Computed values

Task: estimate the HSE06 result for yttrium at the zirconium position (YZr) in ZrNiGa in P-62m, No. 189 (1 in 9).
Answer: energy of substitution 0.10 eV